First-principles data

ordered Zn₀.₅Cd₀.₅Se₀.₂₅Te₀.₇₅ (C2, monoclinic), lattice parameters set to Zn₂Cd₂STe₃ values by HSE06 -> mean nearest-neighbor separation 2.575 Å, ⟨d⟩ from the Se site to its 4 NNs 2.560 Å
Ir7Cd (Fm-3m), on the lattice of Ir7In by r²SCAN -> mean nearest-neighbor separation 2.752 Å, ⟨d⟩ from the Cd site to its 12 NNs 2.752 Å
wurtzite MgTe (P63mc), +4.5% shear strain between [11-20] and [0001] by r²SCAN -> mean nearest-neighbor separation 2.791 Å, shortest Te nearest-neighbour distance 2.791 Å, longest Te bond length in the first coordination shell 2.806 Å
NaGaSe₂O₈ (C2/m, monoclinic), lattice parameters set to AgGaSe₂O₈ values by r²SCAN -> mean nearest-neighbor separation 1.730 Å, ⟨d⟩ from the Na site to its 6 NNs 2.516 Å
Hf₄CF₃ (Pm3̄m, cubic), lattice parameters set to Hf₄CN₃ values by PBEsol -> mean nearest-neighbor separation 2.264 Å, ⟨d⟩ from the F site to its 6 NNs 2.264 Å
LaNiBi (F4̄3m, cubic), sheared by +3.6% between the [001] and [110] axes by HSE06 -> mean nearest-neighbor separation 2.847 Å, shortest Bi nearest-neighbour distance 2.836 Å, longest Bi bond length in the first coordination shell 2.963 Å
BaZnOSe (P6₃mc, hexagonal), lattice parameters set to BaZnOS values by r²SCAN -> mean nearest-neighbor separation 2.181 Å, ⟨d⟩ from the Se site to its 3 NNs 2.492 Å
La₄Pb₃GeO₄ (I4mm, tetragonal), lattice parameters set to La₄SnPb₃O₄ values by PBEsol -> mean nearest-neighbor separation 2.621 Å, ⟨d⟩ from the Ge site to its 4 NNs 3.126 Å
WC-type ZrS (P-6m2), +2% biaxial strain in the (10-10) plane, other dimensions held by r²SCAN -> mean nearest-neighbor separation 2.671 Å, shortest S nearest-neighbour distance 2.671 Å, longest S bond length in the first coordination shell 2.684 Å
Sn4SSeTe2 (R3m), +2.4% biaxial strain in the (11-20) plane by r²SCAN (remark: doubtful: the cells may differ in a second way, such as a distortion that only some of them made, so their differences needn't come from the stated change) -> mean nearest-neighbor separation 2.920 Å, shortest Se nearest-neighbour distance 2.879 Å, longest Se bond length in the first coordination shell 3.392 Å
MoP (Cmcm, orthorhombic), lattice parameters set to CrP values by r²SCAN -> mean nearest-neighbor separation 2.219 Å, ⟨d⟩ from the Mo site to its 7 NNs 2.401 Å
LaLuCo₂Si₂ (Imma, orthorhombic), [100] axis strained by +2.4%, remaining dimensions unchanged by r²SCAN -> mean nearest-neighbor separation 2.507 Å, shortest La nearest-neighbour distance 2.993 Å, longest La bond length in the first coordination shell 4.043 Å
BaTiNb₂O₈ (P3̄m1, trigonal), [112̄0] axis strained by +3%, remaining dimensions unchanged by r²SCAN -> mean nearest-neighbor separation 1.928 Å, shortest Ti nearest-neighbour distance 1.950 Å, longest Ti bond length in the first coordination shell 1.965 Å
GaAl₂As₃ (P31m, trigonal), lattice parameters set to GaAl₂P₃ values by r²SCAN -> mean nearest-neighbor separation 2.367 Å, ⟨d⟩ from the As site to its 4 NNs 2.369 Å
Si4S7O (P1), on the lattice of Ge4S7O by PBEsol -> mean nearest-neighbor separation 2.007 Å
NbAu₅ (Cmmm, orthorhombic), [001] axis strained by -2.4%, remaining dimensions unchanged by r²SCAN -> mean nearest-neighbor separation 2.780 Å, shortest Au nearest-neighbour distance 2.777 Å, longest Au bond length in the first coordination shell 3.023 Å